Simulation summary

Task: estimate the TM result for the PdIn2(1 1 1) surface (Fm-3m) (7.3 Å film) (remark: doubtful: it includes the strain energy of another functional's geometry).
Answer: surface energy γ 0.99 J m⁻²